Computed values

* single Al adatom on monolayer h-BN under 3% of biaxial tension: r²SCAN+rVV10 distance to the nearest B atom (at the easiest hop's saddle) 2.94 Å, height above the clean surface's outermost atom (at the easiest hop's saddle) 2.82 Å, Bader charge (at the easiest hop's saddle) 0.08 e, magnitude of its Hirshfeld spin moment (at the easiest hop's saddle) 0.79 μB